NbO7Sn2Ta in Cm | HSE06 | computed direct band gap 2.759 eV
potassium aurate (KAuO2) in Cmcm, ε_biax = -1.5% in the (001) plane | optB88-vdW | computed direct band gap 1.740 eV